Simulation summary

Q: What does HSE06 hybrid DFT give for hexagonal CRhV₂ [No. 194]?
A: The calculated bandgap is 0.0 eV.

Task: estimate the HSE06 hybrid DFT result for the (101) surface of HfSb2 [I4/mcm] (9.0 Å film).
Answer: work function 4.9 eV

Q: What does HSE06 hybrid DFT give for monoclinic CdSe₃Te₄Zn₆ [No. 8]?
A: The calculated largest gap near EF is 1.016 eV and the calculated HOMO-LUMO energy gap ΔEHL is 1.016 eV.

Task: estimate the HSE06 hybrid DFT result for a Hf substitutional on Sc in tetragonal Pt₂RhSc [No. 123] (1 in 8).
Answer: substitution energy -0.4 eV

Q: What does r2SCAN meta-GGA give for a P substitutional on As (next to 4 Al) in trigonal Al₃As₂GaN₂ [No. 156] (1 in 8)?
A: The lattice constant a is 3.548 Å, the c is 11.82 Å, the ⟨d⟩ from the doped site to its 4 NNs is 2.299 Å and the lattice volume change on a per-atom basis is -0.789 %.

Task: estimate the PBEsol+D3(BJ) result for orthorhombic Ag₂SnTe₃(010) [No. 43] (20.3 Å film).
Answer: VBM depth below vacuum 4.8 eV

Q: What does DFT (PBEsol) give for tetragonal CN₄Sc₅ [No. 87]?
A: The atomic volume is 11 Å3/atom.

Q: What does vdW-DF-cx give for a neutral interstitial H atom in tetragonal MgNbPt₂ [No. 123] (32-atom cell)?
A: The density of states within about 0.4 eV of the Fermi energy is 0.423 states/eV per atom.